Calculated properties

Within r2SCAN, LaAgF4 (space group P-6) is found to have a total magnetic moment per atom of 0.00 μB/atom.
Within HSE06, TiSn9O20 (space group C2/m) is found to have a computed E_g of 3.25 eV.
BaIn2Al2 (space group C2/m) (spin polarisation off) was studied in r2SCAN, where its average volume per atom equals 26.8 Å3/atom.
Within AMSET without the carriers' screening of phonons (r2SCAN's bands fitted to HSE06's, with spin-orbit coupling), Nb2Se9 (space group P-1) is found to have a POP share of the total electron scattering rate at 300 K (pure crystal) of 90 %, an n-type power factor anisotropy at 300 K (AMSET, best-axis peak over worst-axis value at the same doping) of 18.9, an AMSET power factor at 300 K and optimal electron doping along the most favourable axis of 21.8 μW/(cm K²), an electron conductivity σ_n at 300 K (10¹⁹ electrons/cm³, AMSET) of 15 S/cm and an AMSET-calculated mobility at 300 K for an electron concentration of 10¹⁹ cm⁻³ of 10 cm² V⁻¹ s⁻¹.
Measurements on AgGaTe2 (I-42d) find a thermal conductivity of 1 W/(m K) (chalcopyrite, 300 K). chalcopyrite AgGaTe2 (temperature: 300) was studied in HSE06, where its HSE06 BTE lattice thermal conductivity κ_L in the best-conducting direction at 300 K equals 2.11 W/(m K), its κ_L,avg (300 K, isotopically pure, BTE, HSE06) equals 2.11 W/(m K), its proportion of heat-carrying phonon scattering due to 4-phonon interactions at 300 K (Peierls-Boltzmann equation, HSE06 hybrid functional) equals 21.2 %, its mean free path above which phonons carry half of the heat at 300 K (Boltzmann transport, HSE06) equals 103.2 nm, its BTE-calculated a-axis lattice thermal conductivity κ_L at T = 300 K at the HSE06 level equals 2.11 W/(m K) and its lattice contribution to the thermal conductivity along b at 300 K (Boltzmann transport, HSE06 hybrid functional) equals 2.11 W/(m K).
Within r2SCAN, η′-Cu6Sn5 is found to have a total magnetic moment per atom of 0.00 μB/atom.
Within HSE06, MgZn4Te5 (space group P3m1) is found to have a computed smallest direct gap of 2.17 eV, a computed band gap including spin-orbit coupling of 1.86 eV, a calculated density of 5.12 g/cm^3 and a signed distance to the hull of all other phases (positive above) of 14 meV per atom.
Mg3Ga4O9 (space group Cmm2) was studied in HSE06, where its computed E_g equals 3.48 eV.
Sr2RuTaO6(110) surface (space group P2_1/c) was studied in r2SCAN (remark: may be polar), where its surface energy σ equals 1.36 J/m².
InNb3O9 (space group P21) (gap: own, wavelength: 589, thickness: 500) was studied in r2SCAN+rVV10 with independent particles and r2SCAN+rVV10's gap, where absorption reaches 1 per μm (remark: by direct transitions alone, 0.36 eV above the indirect gap), where its absorption onset (α = 1 μm⁻¹) equals 3.60 eV.
Within r2SCAN, Pt3Si2 (space group Cmcm) is found to have a total magnetic moment per atom of 0.00 μB/atom.
Within HSE06, CdMnGa4Se8 (space group P-4) is found to have a computed E_g of 2.54 eV.
Within PBEsol, SrCu4Sn2 (space group I4/mcm) is found to have a calculated density of 7.61 g/cm^3, a signed distance to the hull of all other phases (positive above) of 25 meV per atom and an electronic density of states at the Fermi level N(E_F) of 0.31 per eV per atom.
Y3AlO (space group Pm-3m) was studied in r2SCAN, where its calculated density equals 4.89 g/cm^3, its signed distance to the hull of all other phases (positive above) equals 12 meV per atom, its cohesive energy equals 5.24 eV/atom and its electronic density of states at the Fermi level N(E_F) equals 0.57 per eV per atom.
Within r2SCAN, Mg2In2S5 (space group P-3m1) is found to have an average volume per atom of 22.7 Å3/atom.
Within Boltzmann equation in r2SCAN+rVV10, with As's mass set to 31, Cd2Sn2AsP3 (space group C2) (temperature: 300, mass of: As, mass: 31.0) is found to have a wave-like tunneling fraction of the lattice thermal conductivity at 300 K from the Boltzmann transport equation in r2SCAN with the mass of one element altered of 0.44 %, a relative weight of four-phonon processes in the scattering of heat-conducting phonons at 300 K after changing the mass of one atomic species (r2SCAN Boltzmann transport) of 20.2 %, a mean free path above which phonons carry half of the heat at 300 K (Boltzmann transport equation, r²SCAN, altered mass for one element) of 260.7 nm, a BTE-calculated LTC along the a axis at 300 K using r2SCAN with one element assigned a different mass of 13.72 W/(m K), a b-direction κ_ph at 300 K from the Peierls–Boltzmann equation at the r²SCAN level, with one element assigned a different atomic mass of 12.44 W/(m K) and a lattice thermal conductivity along the c axis at 300 K (BTE, r2SCAN, one element's mass modified) of 13.41 W/(m K).